Calculated properties

Compound  Symmetry  System  Method  Density of states within about 0.4 eV of the Fermi energy [states/eV per atom]
MgNi2Al  No. 225  -  HSE06  0.433
Ti3TaC2  P63/mmc  P substituting for C, 1 in 16  r2SCAN  0.592
La2ZnGa2  No. 12  neutral Ga_{i}, calculated in a cell of 30 atoms  LDA  0.678
Y5PdAl4  No. 123  neutral C_{i}, calculated in a cell of 40 atoms  HSE06  0.358